DFT results

* α-cristobalite SiO2(101) slab bearing 4.9 single silanols (≡Si-OH) per square nanometer of surface, band of the Si-O stretch of O bonded to Hf and Si (mixed with the Hf-O stretch of O bonded to Hf and Si; one mode per cell) at the reacting site after the step O-HfCl3* + H2O → O-HfCl2(OH)* + HCl (earlier: HfCl4 binds at O-H and loses Cl as HCl), 1.6 nm² surface cell: PBEsol (remark: the product may have lower forms) mean bond distance of the stretching bonds 1.632 angstrom
* clean, 2×1-reconstructed (001) face of silicon, band of the antisymmetric Si-H stretch of SiH3 bonded to Si (2 modes per cell) at the reacting site after the step SiH4(g) → SiH3* + H* (at the two atoms of one dimer (bare Si and bare Si)), 2.4 nm² surface cell: r2SCAN+rVV10 (remark: the product may have lower forms) mean bond distance of the stretching bonds 1.485 angstrom, longitudinal interatomic force constant (Cartesian IFC) of the bond 16.7 eV/Å²